First-principles data

Formula; Symmetry; Case; Functional; E_ads of NH3 (RPBE) [eV]
As1 Si1 Ta1; P4/nmm, #129; (001) facet, slab: large; RPBE; -0.12
C1 N4 Nb4; I4/m, #87; (001) facet, slab: large; RPBE; -0.56
As2 W1; C2/m, #12; (20-1) facet; RPBE; -0.15
O6 Pb1 Rh3; Cmcm, #63; (001) facet; RPBE; -0.48